Calculated properties

DFT (r2SCAN) predicts that an O atom (bonded to 4 In; 2.77 Å from the defect) at an O vacancy (charge 0; the missing O was bonded to 4 In; nearest metals In at 1.8 Å, In at 2.0 Å, In at 2.4 Å, In at 2.6 Å and In at 3.3 Å) in amorphous In-Ga oxide (In:Ga = 3:1) (remark: not checked against measurements; a learned potential made the glass; it may ionize in a larger cell; with the core hole its sign may differ) has an initial-state O 1s core-level shift (CLS) from the mean O binding energy in the defect-free film of -0.05 eV and an initial-state O 1s core-level binding energy shift relative to the same atom in the defect-free structure of 0.24 eV.
DFT (r2SCAN) predicts that an O atom (bonded to 3 In and 1 Zn; 3.07 Å from the defect) at an O vacancy (charge 0; the missing O was bonded to 2 In and 1 Ga; nearest metals In at 1.5 Å, In at 1.8 Å, Ga at 2.2 Å, In at 3.6 Å and Ga at 3.7 Å) in a-InGaZnO (In:Ga:Zn = 3:2:1) (remark: not checked against measurements; a learned potential made the glass; the structure isn't a minimum in HSE06; with the core hole its sign may differ) has an initial-state O 1s core-level shift (CLS) from the mean O binding energy in the defect-free film of -0.15 eV and an initial-state O 1s core-level binding energy shift relative to the same atom in the defect-free structure of 0.27 eV.
DFT (r2SCAN) gives an O atom (bonded to 3 In and 1 Ga; 2.75 Å from the defect) at an O vacancy (charge +2; the missing O was bonded to 2 In and 1 Ga; nearest metals Ga at 2.3 Å, In at 2.5 Å, Zn at 2.6 Å, In at 2.9 Å and Zn at 3.2 Å) in amorphous InGaZnO4 (cooled at 3 K/ps) (remark: not checked against measurements; a learned potential made the glass; includes a lasting rearrangement of the glass; without the cell's charged background, about 0.2 eV higher per unit of positive charge; with the core hole its sign may differ) an initial-state O 1s core-level shift (CLS) from the mean O binding energy in the defect-free film of 0.73 eV and an initial-state O 1s core-level binding energy shift relative to the same atom in the defect-free structure of 0.24 eV.
DFT (r2SCAN) gives an O atom (bonded to 3 In and 1 Ga; to 2 In and 1 Ga without the defect; 3.46 Å from the defect) at an O vacancy (charge +2; the missing O was bonded to 4 In; nearest metals In at 2.3 Å, In at 2.4 Å, In at 2.5 Å, In at 2.8 Å and In at 3.0 Å) in a-In-Ga-O (cation ratio In:Ga = 2:1) (remark: not checked against measurements; a learned potential made the glass; without the cell's charged background, about 0.2 eV higher per unit of positive charge; with the core hole its sign may differ) an initial-state O 1s core-level shift (CLS) from the mean O binding energy in the defect-free film of 0.83 eV and an initial-state O 1s core-level binding energy shift relative to the same atom in the defect-free structure of 0.41 eV.